Calculated properties

1,4-di-tert-butyl-1,4-diazabutadiene adsorbed on bare Cu(111), not dissociated, surface concentration 0.67E14 cm-2 / rev-vdW-DF2 (remark: the same calculation in r2SCAN+rVV10 missed its lab check) / adsorption energy (negative if bound) -1.10 eV
SiC (P63mc), N on Si's site at the triple Shockley stacking fault (5,3) on (0001), 4H polytype, Zhdanov numbers counted towards the Si face, charge +1 / PBEsol on rescaled r2SCAN geometries (VASP) (remark: not checked against measurements; uncertain by about 0.01 eV from the potential step across the fault) / segregation energy (on the site nearest the fault plane, negative if bound, from the bulk's cubic site, from the side of the polar fault on which the guest's energy is lower) 0.190 eV / segregation energy (on the lowest site near the fault, negative if bound, from the bulk's cubic site, from the side of the polar fault on which the guest's energy is lower) 0.114 eV
monoclinic HfO2 (P21/c), As on O's site, on the O site with 3 Hf neighbours at a mean 2.08 Å, net spin 0 μB at charge +7 and 1 μB at charge +6 / DD-r2SCAN (remark: it has rearranged away from the named sites; one charge is never the lowest (negative U); an unsure charge correction; the carrier changes its orbital on the way; one vibration describes it poorly; the host also self-traps holes; such barriers missed their lab check, and real ones can be far lower) / classical capture barrier from the configuration-coordinate curves (hole capture at charge +6) 0.01 eV / Marcus capture barrier (hole capture at charge +6) 0.00 eV
a shorted capacitor of wurtzite GaN (0001) between RhAl(110) electrodes, 8 cation planes thick, CsCl-type RhAl strained to fit the film, abrupt single-domain model, at the interface that the polarization points toward / r2SCAN+rVV10 (remark: not checked against measurements; the electrode is strained by up to 7.4%) / distance from the film's outermost cations to the electrode's first plane 2.46 Å / buckling of the electrode's first plane 0.18 Å / Bader charge of the nearer half of the electrode -1.28 e/nm² / mean Bader charge of the film's outermost N -1.58 e / greatest height of the film's N beyond its outermost cations -0.66 Å
second intermediate in the aqueous cleavage of the Si-O bond of Si(OH)3-OAl(OH)3⁻ (a cluster model of a silicate of Al) by HF with H3O⁺, 3 further explicit waters, etchant at 1 mol/L, its parts already together, associative path; at this point: adduct / ωB97M-V/SMD//B3LYP-D4 / Si-O Wiberg bond order (bond to the leaving group) 0.78 / intrinsic atomic orbital charge on the central Si 1.92 e / intrinsic atomic orbital charge on the leaving O -1.07 e / Si-F Wiberg bond order (new bond) 0.49
cubic In4AsP3 (P-43m), substitutional Si impurity at the P site (SiP), atomically ordered alloy / r2SCAN+rVV10 with HSE06 band edges (remark: this method missed its lab check) / highest stable charge 0.00 e / lowest stable charge -1 e
monoclinic HfZrO4 (HZO) (Pc), oxygen divacancy (VO–VO), polar orthorhombic phase, Hf and Zr in alternate (001) planes, charge +1, spin 1/2, on the O site with 1 Hf and 2 Zr at a mean 2.11 Å and the O site with 2 Hf and 2 Zr at a mean 2.19 Å, about C1 symmetry, nucleus: O with 2 Zr at 2.06 to 2.13 Å and 1 Hf at 2.15 Å, 2.13 Å from the atom with the most spin / DD-PBE0 on HSE06 geometries / isotropic ¹⁷O hyperfine coupling a -7.31 MHz / axial ¹⁷O hyperfine coupling b (A∥ = a + 2b) -2.86 MHz / quadrupole coupling eQVzz/h of ¹⁷O 0.86 MHz / net spin on the atom (in its Voronoi cell) 0.042 electrons
monoclinic (P21/c) Hf0.5Zr0.5O2 with Gd on 12.5% of the cation sites, Ge on 6.25% of the cation sites and compensating vacancies on 3.12% of the O sites, stress-free, one quasi-random Hf13Zr13Gd4Ge2O62 cell / r2SCAN+rVV10 / mean Bader charge of Gd 2.21 e / mean Bader charge of Hf 2.71 e / mean Bader charge of Zr 2.68 e / mean Bader charge of Ge 2.49 e / mean Bader charge of O -1.35 e
biaxially strained H-covered Ge(001)-(2×1), ε = +1.5%, reaction H* + H* → H2(g) (recombinative desorption) at the two atoms of one dimer (Ge-H and Ge-H), surface supercell of 2.64 nm² / HSE06-D3(BJ)//r2SCAN+rVV10 with a ωB97M-V cluster correction (remark: r2SCAN+rVV10 missed its lab check on barriers) / activation barrier 2.49 eV / reverse barrier (from the adsorbed products) 1.06 eV
clean (110) surface of molybdenum, HfCl4 adsorbed on a full inhibitor layer of pyridine (bound by pyridine → C5H4N* + ½ H2; 4.6 per nm²), less one molecule per cell,, 1.54 nm² supercell, gas pressure 10 Pa / transition-state theory on rev-vdW-DF2//r2SCAN+rVV10 (remark: not checked against measurements; the inhibitors move aside, over an unknown barrier; with estimated vibrations) / log10 of the equilibrium fractional coverage by the intact molecule, ignoring reactions (250 °C) -2.5
a-SiO2 (4.1 OH/nm²), H2 adsorbed on a full inhibitor layer of 2,2,6,6-tetramethyl-3,5-heptanedione (enol) (bound by Hthd + OH* → C11H19O2* + H2O; 1.4 per nm²), supercell area of 1.45 nm² / optB88-vdW//r2SCAN+rVV10 (remark: r2SCAN+rVV10 missed its lab check on layers' densities and losses; one patch of a glass that a learned potential made; the reference surface relaxed to a lower form; the slab has a lower form) / molecular adsorption energy (negative if bound) -0.10 eV
Rh(CH2CHCH2)3(ads) → Rh(CH2CHCH2)2(ads) + CH2CHCH2(ads) on mixed-terminated (Al/Rh) RhAl(110) / RPBE//rev-vdW-DF2 (remark: only an estimate, as no saddle converged) / energy of the transition state relative to the gas-phase reactant 1.27 eV
hydrogen interstitial (H_i) in a-InGaZnO4 quenched at a rate of 3 K/ps, q = 0, H–Zn = 1.82 Å, nearest O at 2.52 Å from H / DFT-r2SCAN (remark: a learned potential made the glass) / Bader charge of H -0.07 e
clean monoclinic ZrO2(-111) surface, C atom (bonded to 3 H and C; one of 2 alike) of intact adsorbed acetylacetone (enol), adsorbed at an areal density of 0.75/nm² / PBEsol ΔSCF on r2SCAN+rVV10 geometries (remark: its lab check passed, but had no case like this; at best metastable, as a reacted form is lower) / core-level C 1s binding energy (from the vacuum level of the adsorbate-free surface, calibrated to one measured line) 289.83 eV
orthorhombic Ni2Si (dinickel silicide) (Pnma), (012) facet, outer planes as cut: Ni/Ni/Ni/Ni at depths of 0.0/0.1/0.5/0.6 Å, axes: 5.0 × 3.7 × 7.0 Å / optB88-vdW//rev-vdW-DF2 (remark: not checked against measurements) / surface energy (at mid-range chemical potentials) 2.4 J/m²
wurtzite GaN with Mg on 16.7% of the cation sites and Ti on 16.7% of the cation sites, (0001) film at 0% biaxial strain, one quasi-random Ga32Mg8Ti8N48 cell, single domain / DFT (LDA) (remark: the same calculation in r2SCAN+rVV10 missed its lab check) / piezoelectric constant d33,f of a clamped film (along its normal) 4.24 pm/V